Calculations on KB2H7 (Iba2) with r²SCAN yield a magnetization M of 0.00 μB/atom.